compound & symmetry & system & method & remark & result \\
\hline
Mg$_{4}$SSe$_{2}$Te & C2/m, no. 12 & - & r²SCAN & doubtful & mean electron mass 0.30 electron masses \\
BaMn2Sn2 & I4/mmm & - & r²SCAN-L & - & net moment 0.00 μB per atom \\
Ga$_{3}$In$_{2}$BN$_{6}$ & Pmm2, no. 25 & - & r²SCAN & without LO-TO splitting & top optical phonon 892 cm⁻¹ \\
NbCsRb$_{2}$O$_{4}$ & I-42m, no. 121 & - & AM05 & - & computed smallest direct gap 3.674 eV \\
Ge3BiGaTe6 & R3m & - & r²SCAN+rVV10 & - & lowest optical phonon at the zone centre (negative if imaginary) 15.52 cm⁻¹ \\
Fe2P-type Pd$_{2}$Ge & - & +3% biaxial strain in the (0001) plane & r²SCAN & - & volume 15.1 Å³ per atom \\
NiCoLaAs$_{2}$ & I-4m2, no. 119 & -3% uniaxial strain along [001], other dimensions held & r²SCAN & doubtful: it relaxed to a cell whose proportions differ from the given one's by over 8%; without LO-TO splitting & top optical phonon 259 cm⁻¹ \\
VCl2 & C2/m & - & r²SCAN+D3(BJ)-ATM & - & net moment 0.00 μB per atom \\